cubic lithium nickel silicide LiNi₂Si in Fm-3m, #225; optB88-vdW; density of states within about 0.2 eV of the Fermi level: 0.562 states/eV per atom; mean Fermi velocity: 5.276 10⁵ m/s
tetragonal cobalt nickel silicide CoNi₄Si₁₀(1 0 0) in I4/m, #87, 8.5 Å film; GGA-PBEsol; density of states within about 0.2 eV of the Fermi level: 0.357 states/eV per atom